Calculated properties

Calculations on GaTiSc (space group No. 129) with PBEsol+DMFT yield a computed VBM–CBM gap of 0.00 eV.
With r²SCAN, we obtain for AlSiP (space group No. 156) a directionally averaged hole effective mass (harmonic mean) of 0.297 m_e.
With SevenNet-l3i5 (machine-learned potential), we obtain for Mg2C (space group Fm-3m) a volume per atom of 13.0 Å³/atom.
With rMS-RPBEl, we obtain for trititanium aluminide (space group No. 59) (remark: doubtful: it includes the strain energy of another functional's geometry) a formation energy of -0.26 eV per atom. In the lab, Ti3Al (P63/mmc) shows a formation enthalpy of -0.2602 eV/atom (300 K).